Computed values

| crystal | symmetry | case | functional | remark | result | lab value |
|---|---|---|---|---|---|---|
| Al₅P₂AsSb₂ | R3m | - | HSE | - | calculated Eg^dir 1.375 eV | - |
| GaIrS | Pmn2₁ | - | GGA-PBEsol | - | hole eff. mass (directional harmonic avg.) 0.306 m0; shear modulus (VRH average) 90.31 GPa; Young's modulus (Voigt–Reuss–Hill average) 226.1 GPa; Hill-averaged Poisson ratio 0.252; longitudinal sound speed in the polycrystalline material 5.166 km s⁻¹ | - |
| CdHg3SSe2Te | Cm | - | Stillinger-Weber (force field) | - | bulk modulus B0 53 GPa | - |
| AlGaAsSb | Cc | - | HSE | - | highest Γ-point phonon frequency of the simulation cell 349.2 cm^-1; enthalpy of mixing ΔH_mix from the I-42d end members Al₂AsSb and Ga₂AsSb 3.184 meV/atom | - |
| bismuth selenide | P2₁/m | -4.5% equibiaxial strain in (100), other strain components zero | r2SCANh+SOC | - | calculated band gap 0.8 eV | unstrained Bi2Se3 (tetradymite, R-3m): band gap 0.27 eV (298 K) |
| VZrC | Cmmm | - | AM05 | doubtful: it includes the strain energy of another functional's geometry | formation energy -0.5 eV/atom | - |
| PdAuCu2 | R3m | - | PET-OMat-S (machine-learned potential) | - | shear modulus (VRH average) 40.26 GPa; Young's modulus (Voigt–Reuss–Hill average) 110.6 GPa; stiffness matrix element C11 212.8 GPa; stiffness matrix element C12 120.3 GPa; stiffness matrix element C13 105.5 GPa; stiffness matrix element C33 220.5 GPa | - |
| In₂Nb₅Ti | I4/mmm | - | PET-OMAD-S (machine-learned potential) | - | stiffness matrix element C44 62.24 GPa; Hill-averaged Poisson ratio 0.343; longitudinal sound speed in the polycrystalline material 4.821 km s⁻¹; shear sound speed (polycrystalline) 2.355 km s⁻¹; ΘD (elastic) 299.2 K | - |
| PtV | Pm-3m | with the lattice vectors of VRu | rSCAN | - | largest atomic spin magnetic moment 1.926 Bohr magnetons | - |
| ZnPbCdMgSe₄ | I-4 | uniaxial strain ∥ [110]: +1% | GGA-PBEsol | - | volume per atom 28 Å3/atom | - |
| AlAu₂Ca | R-3m | - | PET-OMAD-S (machine-learned potential) | without LO-TO splitting | highest Γ-point phonon frequency 270 cm^-1 | - |
| Sc₃H₂FBr₃I₃ | Cm | - | HSE06+D3(BJ) | - | volume per atom 21 Å3/atom | - |
| RbLiZrF6 | P312 | on the lattice of RbLiTiF6 | GGA-PBEsol | - | softest optical mode frequency at q = 0 (negative if unstable) 70.96 cm^-1; mean electronic dielectric constant ε∞ 2.094; n∞ (orientational average) 1.447; birefringence (ne − no) -0.017 | - |
| Ru₂GeAl | P4/mmm | - | GGA-PBEsol | - | stiffness matrix element C13 145.3 GPa; stiffness matrix element C33 387.4 GPa; stiffness matrix element C44 79.18 GPa; direction-averaged ωp 6.600 eV; basal-plane Drude plasma energy ħω_p 6.756 eV; intraband plasma energy for polarisation parallel to the c axis 6.277 eV | - |
| K₃ClBr₂ | P-3m1 | P = 1.5 GPa | optB88-vdW | - | calculated band gap 4.7 eV | - |
| BiAu₂Cs₄Sb | Amm2 | - | PET-OMat-S (machine-learned potential) | - | shear modulus (VRH average) 3.18 GPa; Young's modulus (Voigt–Reuss–Hill average) 8.72 GPa; Hill-averaged Poisson ratio 0.371; longitudinal sound speed in the polycrystalline material 1.639 km s⁻¹; shear sound speed (polycrystalline) 0.743 km s⁻¹; ΘD (elastic) 69.98 K | - |